We ran r2SCAN+rVV10 on the reaction GaCl(g) + H* → GaHCl* (insertion in a surface bond) at a surface Al atom on H-covered AlN(0001) (H on three top atoms in four, 1.00 nm² cell) (remark: other bonds change too) and found that its R(Ga-Al) in the transition-state geometry, new bond is 2.91 Å, its R(Ga-H) in the transition-state geometry, new bond is 1.52 Å, its TS bond length of the Al–H bond that is cleaved is 2.64 Å and its lower bound on the imaginary frequency of the transition state is 877 cm^-1.